HSE06 predicts that C on O's site next to F on O's site in HfO2 (Pca21) (charge +2, spin 1/2, on the O site with 3 Hf at a mean 2.10 Å and the O site with 3 Hf at a mean 2.10 Å, about C1 symmetry, nucleus: C with 1 O at 1.43 Å and 4 Hf at 2.17 to 2.85 Å, part of the defect and with the most spin) (remark: the electron may be partly the host's own) has an A_iso(¹³C) of 33.7 MHz, a ¹³C anisotropic hyperfine parameter b (A∥ = a + 2b) of 57.6 MHz, a spin density integrated over the atom's Voronoi cell of 0.629 electrons, a Ns↑ − Ns↓ in the atom's PAW sphere of 0.015 electrons and a PAW-sphere p spin population of the atom of 0.304 electrons.
HSE06 predicts that the (Mg_Si–P_C) defect complex in 4H-SiC (4H polytype, charge +1, spin 1, on the quasi-cubic site of C and the quasi-cubic site of Si, about Cs symmetry, nucleus: C with 3 Si at 1.85 to 1.89 Å and 1 Mg at 2.11 Å, with the most spin, mean of 2 alike) has an A_iso(¹³C) of 26.2 MHz, a ¹³C anisotropic hyperfine parameter b (A∥ = a + 2b) of 26.4 MHz, a spin density integrated over the atom's Voronoi cell of 0.565 electrons, a Ns↑ − Ns↓ in the atom's PAW sphere of 0.018 electrons and a PAW-sphere p spin population of the atom of 0.304 electrons.
DD-PBE0 on HSE06 geometries gives a Be_C center in C (Fd-3m) (charge 0, spin 1, about Cs symmetry, nucleus: C with 3 C at 1.50 to 1.51 Å and 1 Be at 1.74 Å, with the most spin, mean of 2 alike) an A_iso(¹³C) of 34.0 MHz, a ¹³C anisotropic hyperfine parameter b (A∥ = a + 2b) of 20.9 MHz and a spin density integrated over the atom's Voronoi cell of 0.339 electrons.
HSE06 gives the (C_B–V_N) defect complex in h-BN (P6_3/mmc) (at the measured lattice, charge +1, spin 1/2, about C2v symmetry, nucleus: C with 2 N at 1.32 Å, part of the defect and with the most spin) an A_iso(¹³C) of 602 MHz, a ¹³C anisotropic hyperfine parameter b (A∥ = a + 2b) of 54.2 MHz, a spin density integrated over the atom's Voronoi cell of 0.582 electrons, a Ns↑ − Ns↓ in the atom's PAW sphere of 0.089 electrons and a PAW-sphere p spin population of the atom of 0.313 electrons.